Calculated properties

formula & case & theory & remark & XPS chemical shift of Al 2p3/2 from the substrate component [eV] \\
\hline
amorphous Al2O3 with 7.2 F per nm² & surface Al atom (bonded to 2 O and F, and to C of the adsorbate; 0.9 Å below the adsorbate-free surface's top heavy atom) beside reacted AlMe3 (split into C2H6Al (on F) and CH3 (on Al)), coverage 0.90 per nm² & PBEsol ΔSCF on r2SCAN+rVV10 geometries & its lab check passed, but had no case like this; one small patch, and a learned potential made the glass; the surface is metastable, as it has a lower form; other products may be lower & -0.41 \\